Sn$_{3}$Co$_{2}$Y$_{3}$ (space group C2/m), (010) facet, 8.6-Å-thick slab | HSE06 | calculated band gap 0.0 eV
yttrium pentaphosphide (space group P2$_{1}$/m), (001) facet, 5.2-Å-thick slab | r2SCAN+rVV10 | calculated band gap 0.0 eV
HfBaSe$_{3}$ (space group Cmcm) | r2SCAN | calculated band gap 0.6 eV
Ag2Cu7 (space group C2/m) | r2SCAN | calculated band gap 0.0 eV
ZnIr$_{5}$Nb$_{4}$ (space group P4/mmm), (110) facet, 8.1-Å-thick slab | HSE06 | calculated band gap 0.0 eV
Ba2SrS3 (space group P-3m1), (10-10) surface, 15.2 Å film | HSEsol | calculated band gap 2.2 eV
NiRu$_{2}$Y$_{3}$ (space group P4/mmm), (110) facet, 9.5-Å-thick slab | r2SCAN+rVV10 | calculated band gap 0.0 eV
Ag$_{2}$MgSiS$_{4}$ (space group I$\bar{4}$2m), (100) facet, 5.5-Å-thick slab | r2SCAN | calculated band gap 2.7 eV